| Compound | Space group | Method | Result |
|---|---|---|---|
| Lu₂O₃ | R3̄c, No. 167 | HSE06 | total magnetic moment per atom 0.00 μ_B/atom |
| Ca3NF3 | Pm-3m | r²SCAN+rVV10 | total magnetic moment per atom 0.00 μ_B/atom |
| K₃LaBi₂ | Ibam, No. 72 | r2SCAN | formation energy from the elements -0.71 eV atom⁻¹ |
| RbLi₂As | Pmmn, No. 59 | r2SCAN | volumetric mass density 2.89 g cm⁻³; signed distance to the hull of all other phases (positive above) -14 meV atom⁻¹; cohesive energy E_c 2.40 eV atom⁻¹ |
| KCr₂F₅ | P4/mmm, No. 123 | r²SCAN+U+rVV10 | theoretical energy gap 2.60 eV |
| Tl₄NdTe₅ | R3̄m, No. 166 | r2SCAN | volume 34.8 A^3/atom |
| KNa₂BiF₆ | Pc, No. 7 | r²SCAN+rVV10 | theoretical energy gap 5.73 eV |
| Ba₄S₃Cl₂ | R3̄m, No. 166 | r2SCAN | volume 33.2 A^3/atom |